First-principles data

r²SCAN gives SrNiZn2Ga (P4/mmm) a ρ × λ (worst axis) of 18.4 ×10⁻¹⁶ Ω m² and a current spin polarisation P of 5 %.
r²SCAN predicts that Pu2H2TeSe (No. 164) has a ρ × λ (worst axis) of 231 ×10⁻¹⁶ Ω m² and a current spin polarisation P of 100 %.
r²SCAN predicts that NbRuB3 (Cmcm) has a ρ × λ (worst axis) of 28.8 ×10⁻¹⁶ Ω m².
r²SCAN gives Zr10RhSnSb4 (No. 97) a ρ × λ (worst axis) of 44.4 ×10⁻¹⁶ Ω m².
r²SCAN predicts that Ca2MnGaSe5 (Cmc21) has a ρ × λ (worst axis) of 105 ×10⁻¹⁶ Ω m² and a current spin polarisation P of 100 %.
r²SCAN gives Ti3Ta3B4 (No. 38) a ρ × λ (worst axis) of 11.3 ×10⁻¹⁶ Ω m² and a current spin polarisation P of 6 %.
r²SCAN predicts that WFe2Ir (No. 123) has a ρ × λ (worst axis) of 10.7 ×10⁻¹⁶ Ω m².
r²SCAN gives HfZr (C2/m) a ρ × λ (worst axis) of 15.8 ×10⁻¹⁶ Ω m².
r²SCAN gives SmZn12 (No. 139) a ρ × λ (worst axis) of 20.8 ×10⁻¹⁶ Ω m².
r²SCAN gives Cu2InSe3 (No. 9) a ρ × λ (worst axis) of 34.8 ×10⁻¹⁶ Ω m².
r²SCAN gives Zr3CuS (No. 63) a ρ × λ (worst axis) of 26.5 ×10⁻¹⁶ Ω m².
r²SCAN+rVV10 gives La6PdTe5 (C2/m) a ρ × λ (worst axis) of 66.6 ×10⁻¹⁶ Ω m².